* the reaction Ru(EtCp)(dmpd)* → Ru(dmpd)* + (EtCp)* on Ru(0001) precovered with 7.5 NH per nm², 1.59 nm² cell, dmpd: 2,4-dimethylpentadienyl: harmonic transition-state theory on rev-vdW-DF2 (remark: this method missed its lab check on clean surfaces' barriers; the layer has a lower arrangement that the search missed; DFT didn't follow the whole path; may be too fast, as any rise to the separated fragments isn't counted) log10 of the forward rate constant in s⁻¹ (200 °C) -3.0, log10 of the forward rate constant in s⁻¹ (300 °C) 0.0, log10 of the forward rate constant in s⁻¹ (400 °C) 2.1, log10 of the reaction probability per collision from the gas (300 °C, if the layer doesn't block it) -10.8
* HCOOH(ads) → COOH(ads) + H(ads) on Me-amd-precovered (2.5 nm⁻²) Ir(111), 1.61 nm² cell, Me-amd: N,N'-dimethylacetamidinate: harmonic transition-state theory on rev-vdW-DF2 (remark: this method missed its lab check on clean surfaces' barriers) log10 of the forward rate constant in s⁻¹ (200 °C) 4.8, log10 of the forward rate constant in s⁻¹ (300 °C) 5.9, log10 of the forward rate constant in s⁻¹ (400 °C) 6.7, log10 of the backward rate constant in s⁻¹ (300 °C, per site at unit coverages) 2.0
* reaction MoH2Cp2* → MoH2(cyclo[CCHCHCHCH])(Cp)* + H* on Mo(321) precovered with 10.8 H per nm², 1.67 nm² cell: harmonic transition-state theory on r2SCAN+rVV10//rev-vdW-DF2 (remark: the same calculation in rev-vdW-DF2 missed its lab check on clean surfaces' barriers; an adsorbate's ring lies on the surface, and has nearly left its metal; may be too fast, as any rise to the separated fragments isn't counted) log10 of the forward rate constant in s⁻¹ (200 °C) 10.1, log10 of the forward rate constant in s⁻¹ (300 °C) 10.5, log10 of the forward rate constant in s⁻¹ (400 °C) 10.8
* reaction Co(tmeda)Cl2* → Co(tmeda)Cl* + Cl* on Si-terminated CoSi2(111) precovered with 5.4 CH3 per nm², 1.49 nm² cell, tmeda: tetramethylethylenediamine: harmonic transition-state theory on r2SCAN+rVV10//rev-vdW-DF2 (remark: the same calculation in rev-vdW-DF2 missed its lab check on clean surfaces' barriers; the surface itself rearranges; the barrier may be too low, as DFT didn't follow the whole path; may be too fast, as any rise to the separated fragments isn't counted) log10 of the forward rate constant in s⁻¹ (200 °C) 11.7, log10 of the forward rate constant in s⁻¹ (300 °C) 11.9, log10 of the forward rate constant in s⁻¹ (400 °C) 11.9
* reaction Rh(cyclo[CH2CHCHCHCHCH])(EtCp)* → Rh(EtCp)* + cyclo[CH2CHCHCHCHCH]* on Rh(111): harmonic transition-state theory on RPBE//rev-vdW-DF2 (remark: an adsorbate's ring lies on the surface, and has nearly left its metal; an earlier saddle may be higher) log10 of the forward rate constant in s⁻¹ (200 °C) 7.5, log10 of the forward rate constant in s⁻¹ (300 °C) 8.4, log10 of the forward rate constant in s⁻¹ (400 °C) 9.1
* reaction Ni(tmeda)Cl2* → Ni(tmeda)Cl* + Cl* on Al/Ni-terminated NiAl(110) precovered with 21.9 Ni per nm², 1.64 nm² cell, tmeda: tetramethylethylenediamine: harmonic transition-state theory on r2SCAN+rVV10//rev-vdW-DF2 (remark: the same calculation in rev-vdW-DF2 missed its lab check on clean surfaces' barriers; may include the slab's own magnetism; the program warned about an electronic state; an adsorbed state may be short-lived; may be too fast, as any rise to the separated fragments isn't counted; may be bound too weakly, as this method favours another spin; further bonds break past the saddle) log10 of the forward rate constant in s⁻¹ (200 °C) 12.4, log10 of the forward rate constant in s⁻¹ (300 °C) 12.4, log10 of the forward rate constant in s⁻¹ (400 °C) 12.5
* reaction Zr(CH3NCH2)(N(CH3)2)* → Zr(N(CH3)2)* + CH3NCH2* on Al-terminated D023-ZrAl3(110): harmonic transition-state theory on optB88-vdW//rev-vdW-DF2 (remark: the same calculation in rev-vdW-DF2 missed its lab check on barriers) log10 of the forward rate constant in s⁻¹ (200 °C) -0.5, log10 of the forward rate constant in s⁻¹ (300 °C) 2.1, log10 of the forward rate constant in s⁻¹ (400 °C) 3.9, log10 of the backward rate constant in s⁻¹ (300 °C, per site at unit coverages) 9.2
* dissociation of adsorbed CH$_{3}$I into adsorbed CH$_{3}$ and I on Mo/Si-terminated tetragonal MoSi$_{2}$(110): harmonic transition-state theory on r2SCAN+rVV10//rev-vdW-DF2 (remark: the same calculation in rev-vdW-DF2 missed its lab check on barriers) log10 of the forward rate constant in s⁻¹ (200 °C) 5.2, log10 of the forward rate constant in s⁻¹ (300 °C) 6.5, log10 of the forward rate constant in s⁻¹ (400 °C) 7.4, log10 of the backward rate constant in s⁻¹ (300 °C, per site at unit coverages) -1.8, log10 of the reaction probability per collision from the gas (300 °C) -0.2
* the reaction CHCCHC* → 2 CHC* on Ni/Si-terminated NiSi(010) (axes b < a < c): harmonic transition-state theory on r2SCAN+rVV10//rev-vdW-DF2 (remark: the same calculation in rev-vdW-DF2 missed its lab check on barriers; the surface itself rearranges) log10 of the forward rate constant in s⁻¹ (200 °C) -0.4, log10 of the forward rate constant in s⁻¹ (300 °C) 2.2, log10 of the forward rate constant in s⁻¹ (400 °C) 3.9, log10 of the backward rate constant in s⁻¹ (300 °C, per site at unit coverages) 4.4
* the reaction CH2* → CH* + H* on Al/Cu-terminated θ-CuAl2(101): harmonic transition-state theory on rev-vdW-DF2 (remark: this method missed its lab check on barriers) log10 of the forward rate constant in s⁻¹ (200 °C) 1.8, log10 of the forward rate constant in s⁻¹ (300 °C) 3.7, log10 of the forward rate constant in s⁻¹ (400 °C) 5.1, log10 of the backward rate constant in s⁻¹ (300 °C, per site at unit coverages) 5.8
* the reaction cyclo[C(CC)CHCHCHCH]* → cyclo[C(CC)CCHCHCH]* + H* on Al/Ru-terminated RuAl(110): harmonic transition-state theory on r2SCAN+rVV10//rev-vdW-DF2 (remark: the same calculation in rev-vdW-DF2 missed its lab check on barriers; the slab's lower magnetic state isn't used) log10 of the forward rate constant in s⁻¹ (200 °C) 9.4, log10 of the forward rate constant in s⁻¹ (300 °C) 10.0, log10 of the forward rate constant in s⁻¹ (400 °C) 10.5, log10 of the backward rate constant in s⁻¹ (300 °C, per site at unit coverages) 7.6
* elementary step Hf(NH$_{2}$)I$_{3}$* → HfI$_{3}$* + NH$_{2}$* on HfN(100) with mixed Hf/N termination: harmonic transition-state theory on RPBE//rev-vdW-DF2 log10 of the forward rate constant in s⁻¹ (200 °C) -2.1, log10 of the forward rate constant in s⁻¹ (300 °C) 0.5, log10 of the forward rate constant in s⁻¹ (400 °C) 2.4, log10 of the backward rate constant in s⁻¹ (300 °C, per site at unit coverages) 10.6
* cleavage of the ring–SiI$_{2}$ bond in cyclo[C(CH$_{3}$)(SiI$_{2}$)CHCHCHCH]*, giving (MeCp)* and SiI$_{2}$*, on the (021) face of ZrSi$_{2}$ terminated by Si (axes c < a < b): harmonic transition-state theory on rev-vdW-DF2 (remark: this method missed its lab check on barriers) log10 of the forward rate constant in s⁻¹ (200 °C) 11.0, log10 of the forward rate constant in s⁻¹ (300 °C) 11.6, log10 of the forward rate constant in s⁻¹ (400 °C) 12.0, log10 of the backward rate constant in s⁻¹ (300 °C, per site at unit coverages) 3.4